First-principles data

Within DFT (r2SCAN), Nb4TaIr11 (space group Amm2) (close pair) is found to have a d_min(Ta–Ta) of 2.890 Å.

TaTi7N4 (space group C2/m, No. 12) (two solute atoms far from each other) was studied in DFT (r2SCAN), where its d_min(Ta–Ta) equals 4.197 Å.

Within DFT (r2SCAN), Pd8TaIn7 (space group I4mm, No. 107) (dopants close together) is found to have a d_min(Ta–Ta) of 3.267 Å.

TaTi9Rh6 (space group P4/mmm, No. 123) (intermediate defect pair) was studied in DFT (r2SCAN), where its d_min(Ta–Ta) equals 4.359 Å.